DFT results

| formula | symmetry | system | functional | remark | harmonic average of the effective mass of holes over crystal directions [mₑ] |
|---|---|---|---|---|---|
| Cu2MgCl4 | Aem2, #39 | under 2 GPa | r²SCAN | doubtful: this method may have relaxed the cell to another structure than the given one | 1.830 |
| C24H56BiI9N4 | P-1, #2 | +1.5% uniaxial deformation along [010] | r2SCAN+SOC | - | 3.637 |
| CCl3F | Pnma, #62 | under 6 GPa | r2SCAN+D3(BJ) | doubtful | 3.363 |
| PtZrTiSe6 | Cm | - | r2SCAN+rVV10 | - | 0.713 |